Calculations on tetragonal InCu$_2$Ho$_2$ [P4/mbm] with DFT-r2SCAN yield a rms displacement along one axis at 298 K (Ho) of 0.092 Å, a rms displacement along one axis at 298 K (Cu) of 0.101 Å and a rms displacement along one axis at 298 K (In) of 0.104 Å.
With DFT-r2SCAN, we obtain for orthorhombic ScY$_2$SbO$_7$ [Imma] a rms displacement along one axis at 298 K (Y) of 0.078 Å, a rms displacement along one axis at 298 K (Sc) of 0.062 Å, a rms displacement along one axis at 298 K (Sb) of 0.050 Å and a rms displacement along one axis at 298 K (O) of 0.078 Å.
With DFT-r2SCAN, we obtain for monoclinic BaCl$_2$·2H$_2$O [P2$_1$/c] a rms displacement along one axis at 298 K (Ba) of 0.129 Å, a rms displacement along one axis at 298 K (O) of 0.147 Å, a rms displacement along one axis at 298 K (H) of 0.207 Å and a rms displacement along one axis at 298 K (Cl) of 0.144 Å.
Calculations on Ba3Fe2PtO9 [P63mc] with r2SCAN+U yield a rms displacement along one axis at 298 K (Ba) of 0.077 Å, a rms displacement along one axis at 298 K (Fe) of 0.064 Å, a rms displacement along one axis at 298 K (Pt) of 0.054 Å and a rms displacement along one axis at 298 K (O) of 0.089 Å.
With DFT-r2SCAN, we obtain for orthorhombic indium(II) sulfide [Pnnm] a rms displacement along one axis at 298 K (In) of 0.117 Å and a rms displacement along one axis at 298 K (S) of 0.112 Å.
Calculations on monoclinic (VO)$_2$F$_4$·3H$_2$O [C2/c] with r2SCAN+U+rVV10 yield a rms displacement along one axis at 298 K (V) of 0.093 Å, a rms displacement along one axis at 298 K (O) of 0.128 Å, a rms displacement along one axis at 298 K (H) of 0.177 Å and a rms displacement along one axis at 298 K (F) of 0.117 Å.
Calculations on orthorhombic Ba(SCN)Cl·H$_2$O [Pnma] with r2SCAN+rVV10 yield a rms displacement along one axis at 298 K (Cl) of 0.131 Å.
Calculations on triclinic Y$_2$GeO$_7$C [P$\bar{1}$] with DFT-r2SCAN yield a rms displacement along one axis at 298 K (Y) of 0.072 Å, a rms displacement along one axis at 298 K (Ge) of 0.062 Å, a rms displacement along one axis at 298 K (C) of 0.075 Å and a rms displacement along one axis at 298 K (O) of 0.088 Å.